formula; space group; theory; result
Al4AsP2Sb; R3m; PET-OMat-S (machine-learned potential); mean atomic volume 24 Å3/atom
F7FeHfRb; Cmcm; PBE+U; formation enthalpy -3.5 eV/atom